Simulation summary

| compound | symmetry | functional | remark | result |
|---|---|---|---|---|
| Cu2InAlSe2S2 | P1 | GGA-PBEsol | - | volume 21 Å³/atom |
| BeZnTe2 | Pmn21 | HSE | doubtful: it includes the strain energy of another functional's geometry | formation energy -0.5 eV/atom |
| NbZn2Ga | P4/mmm | GGA-PBEsol | - | calculated band gap 0.0 eV |
| PtAg3 | C2/m | MACE-MPA-0 (machine-learned potential) | - | shear modulus (Hill average) 37.43 GPa; Young's modulus (Hill average) 101.2 GPa; Poisson's ratio (Hill average) 0.352; longitudinal speed of sound in a polycrystal 3.613 km/s; transverse speed of sound in a polycrystal 1.727 km/s; elastic Debye temperature 224.2 K |